First-principles data

SiGe5N8 [Pm], -1% uniaxial strain along [010] / DFT (PBEsol) / longest Ge–neighbour distance in the first coordination sphere: 1.872 Å / mean ε_trans: 0.203 %